alpha-cristobalite SiO2(101) with mixed OSiMe3/OH termination (2.4 and 2.4 groups/nm², respectively), band of the O-H stretch of weakly hydrogen-bonded OH bonded to Si (one mode per cell) at the reacting site after the step O-H* + HfCl4 → O-HfCl3* + HCl, 1.6 nm² cell by GGA-PBEsol (remark: not checked against measurements; one of several forms of this termination; the product may have lower forms) → infrared intensity (per cell, field normal to the surface) 19 km/mol